First-principles data

When Ba4Ru3TaO12 (R-3m) is calculated with r²SCAN, the hole mass (in the ab plane) is 4.9 m_e.
When Cs4KH3F2 (Immm) is calculated with r²SCAN+rVV10, the hole mass (along b) is 0.94 m_e and the hole mass (along a) is 1.2 m_e.
We ran r²SCAN+rVV10 on C7H2BrCl2N (P21/c) and found that its hole mass (at 7° from the normal to the bc plane) is 3.3 m_e and its hole mass (at 7° from c) is 16 m_e.
When CaHgO2 (R-3m) is calculated with r²SCAN, the hole mass (in the ab plane) is 2.4 m_e and the hole mass (along c) is 0.91 m_e.
We ran r²SCAN on NaTiGe(PO4)3 (R-3) and found that its hole mass (in the ab plane) is 18 m_e and its hole mass (along c) is 20 m_e.
When HgInSBr (P3m1) is calculated with r²SCAN+rVV10, the hole mass (in the ab plane) is 4.5 m_e and the hole mass (along c) is 0.23 m_e.
When Y2Ag3BiS6 (C2/m) is calculated with r²SCAN, the hole mass (along b) is 0.23 m_e, the hole mass (along c) is 0.28 m_e and the hole mass (normal to the bc plane) is 21 m_e.
When RbNa2Au3As2 (R-3m) is calculated with r²SCAN+rVV10, the hole mass (in the ab plane) is 0.20 m_e and the hole mass (along c) is 1.1 m_e.
We ran r²SCAN+U on MgCoGe2O6 (P-1) and found that its hole mass (at 9° from a) is 19 m_e and its hole mass (at 20° from the normal to the ac plane) is 34 m_e.
When Fr3KSe2 (P-4m2) is calculated with r²SCAN+rVV10, the hole mass (in the ab plane) is 2.6 m_e and the hole mass (along c) is 1.5 m_e.
When CuInV4S8 (I-4m2) is calculated with r²SCAN, the hole mass (in the ab plane) is 4.3 m_e and the hole mass (along c) is 37 m_e.
When Rb3Mn2I2Cl5 (I4/mmm) is calculated with r²SCAN+U+rVV10, the hole mass (in the ab plane) is 4.6 m_e and the hole mass (along c) is 2.2 m_e.